Calculated properties

Ba3PbMg2F12 in Amm2 by HSE06 => mass per unit volume 5.576 g cm⁻³, avg. NN distance rNN 2.187 Å, a 5.666 Å, b-axis length 5.664 Å, lattice parameter c 16.62 Å, avg. distance from Ba to its 12 NNs 2.877 Å
BaAuIn2Si in I4mm by mBEEF => computed energy band gap 0.00 eV